At the DFT-HSE06 level, a Cd substitutional on Ga (CdGa) in Ga1 Ir2 Zn1 (Fm-3m, cubic) (1 of 8 replaced) shows an energy of substitution of 2.4 eV.